We ran r²SCAN+rVV10 on a (10-10) slab of Hf2ZrC3 [#164] (film thickness 11.3 Å) and found that its density of states within about 0.2 eV of the Fermi energy is 0.467 states/eV per atom.
We ran DFT (PBE) on a (10-10) slab of CrMnSe2 [#164] (film thickness 9.9 Å) (remark: not the ground state) and found that its workfunction is 4.64 eV.
When a (0001) slab of beta-germanium(IV) nitride [#176] (film thickness 7.7 Å) is calculated with DFT (PBE) (remark: doubtful: it includes the strain energy of another functional's geometry), the surface energy per unit area is 1.92 J/m^2.
When the (11-20) surface of CoCuSbAs [P3m1] (5.7 Å film) is calculated with DFT (PBE) (remark: doubtful: it includes the strain energy of another functional's geometry), the surface energy per unit area is 1.16 J/m^2.